Calculated properties

| compound | case | method | remark | ε(0/-2) − E_VBM (monoclinic HfO2) [eV] |
|---|---|---|---|---|
| interstitial O near the interface of monoclinic HfO2(001) on amorphous SiO2 | 5.2 Å into the amorphous SiO2 from interface 2, bonded to 1 O + 2 Si at charge +1, bonded to 2 Si at charge -2 | r2SCAN meta-GGA | one site in one model; the defect moves or rebonds away from this site; not converged with the cell's size; the same calculation in HSE06 missed its lab check | 1.59 |